[PBEsol] C40 TaSi2 [P6422]: density of states N(E) averaged over approximately EF ± 0.4 eV = 0.309 states/eV per atom